O$_{2}$Si in No. 122 by non-SCC DFTB (tight binding) → structural energy difference relative to the C2221 form -5.28 meV atom⁻¹